Computed values

Crystal & Space group & Case & Theory & Remark & Highest optical phonon frequency at Γ [1/cm] \\
\hline
Cu3In2Ge & P6/mmm & on the lattice of Ni3In2Ge & MACE-MPA-0 (machine-learned potential) & without LO-TO splitting & 270 \\
trigonal Zn$_3$Sr$_2$ & No. 164 & - & vdW-DF-cx & without LO-TO splitting & 273 \\
orthorhombic Sn$_2$Ni & No. 58 & - & r²SCAN & without LO-TO splitting & 237 \\
CsVS2 & C2/c & -3% uniaxial strain along [010] & GGA-PBEsol & without LO-TO splitting & 471 \\
orthorhombic PdNiV$_4$ & No. 65 & -1.5% biaxial strain in the (001) plane & SevenNet-l3i5 (machine-learned potential) & without LO-TO splitting & 257 \\
orthorhombic TiTaSi$_2$ & No. 31 & - & GGA-PBEsol & without LO-TO splitting & 464 \\
orthorhombic Sn$_2$AgNi$_2$Pd & No. 65 & - & r²SCAN & without LO-TO splitting & 245 \\
rhombohedral In$_5$B$_2$Sb$_3$As$_4$ & No. 160 & - & PET-OMAD-S (machine-learned potential) & without LO-TO splitting & 571 \\
Ba2CaTaO6 & C2/m & - & MACE-MPA-0 (machine-learned potential) & without LO-TO splitting & 713 \\
Ba2ScAuO6 & Fm-3m & - & vdW-DF3-opt1 & without LO-TO splitting & 711 \\
tetragonal MoW$_2$Ta$_2$ & No. 107 & - & MACE-MPA-0 (machine-learned potential) & without LO-TO splitting & 229 \\
cubic W$_3$Ti & No. 225 & - & PET-OMAD-S (machine-learned potential) & without LO-TO splitting & 283 \\
orthorhombic PtTa & No. 51 & -1% uniaxial strain along [001] & MACE-MPA-0 (machine-learned potential) & without LO-TO splitting & 148 \\
tetragonal PdPt$_6$Ti & No. 123 & - & MACE-MPA-0 (machine-learned potential) & without LO-TO splitting & 191 \\
tetragonal magnesium selenate & No. 82 & - & r²SCAN & without LO-TO splitting & 915 \\
tetragonal InAg$_2$BS$_4$ & No. 82 & +2% biaxial strain in the (001) plane & GGA-PBEsol & without LO-TO splitting & 602 \\
tetragonal Ga$_2$MgSiN$_4$ & No. 121 & at 9 GPa & r²SCAN & without LO-TO splitting & 848 \\
tetragonal CuRbCs$_4$O$_2$Te & No. 123 & - & SevenNet-0 (machine-learned potential) & without LO-TO splitting & 611 \\
trigonal Al$_2$ZrSr$_2$BaO$_9$ & No. 164 & +1% biaxial strain in the (0001) plane, other dimensions held & r²SCAN & without LO-TO splitting & 753 \\
tetragonal CoTa$_4$Si & No. 97 & +1.6% uniaxial strain along [110], other dimensions held & HSE & without LO-TO splitting & 429 \\
triclinic GaAlNP & No. 1 & +2.25% uniaxial strain along [100], other dimensions held & r²SCAN & without LO-TO splitting & 665 \\
cubic La$_2$BaSe$_4$ & No. 227 & - & PET-MAD-S 1.6 (machine-learned potential) & without LO-TO splitting & 171 \\
hexagonal zirconium(II) oxide & - & +1.6% uniaxial strain along [1-100], other dimensions held & r²SCAN & without LO-TO splitting & 511 \\
rhombohedral Sn$_2$Ge$_2$STe$_3$ & No. 160 & - & PET-OMat-S (machine-learned potential) & without LO-TO splitting & 211 \\
cubic InPd$_3$ & No. 221 & +0.75% biaxial strain in the (111) plane & HSE & without LO-TO splitting & 191 \\
rhombohedral AlB$_3$N$_3$As & No. 160 & - & GGA-PBEsol & without LO-TO splitting & 1154 \\
tetragonal Au$_2$Pt$_4$CdMg$_5$ & No. 139 & at 15 GPa & r²SCAN & without LO-TO splitting & 365 \\
cubic copper selenophosphate & No. 215 & - & SevenNet-l3i5 (machine-learned potential) & without LO-TO splitting & 272 \\
monoclinic HgCdZn$_2$S$_3$Se & No. 6 & -2.4% biaxial strain in the (001) plane & r²SCAN & without LO-TO splitting & 326 \\
rhombohedral BiY$_6$O$_{12}$ & No. 148 & - & SevenNet-l3i5 (machine-learned potential) & without LO-TO splitting & 617 \\
tetragonal AcSBr & No. 129 & -1.2% uniaxial strain along [001] & GGA-PBEsol & without LO-TO splitting & 252 \\
orthorhombic In$_3$VO$_4$Cl$_4$ & No. 42 & - & rVV10 & without LO-TO splitting & 610 \\